Nd2Pd3Sb4 (space group No. 129) by r²SCAN+rVV10 (remark: 4f levels left out) -> theoretical band-gap energy 0.00 eV
CuNiCoSnS4 (space group No. 7) by r²SCAN+rVV10 -> theoretical band-gap energy 0.47 eV
distorted-rutile NbO2 (space group No. 88) by hybrid DFT (HSE06) -> theoretical band-gap energy 1.50 eV [lab value: band gap = 0.88 eV]
Cr2V3N3 (space group I4/mmm), no spin by DFT (r2SCAN) -> theoretical band-gap energy 0.00 eV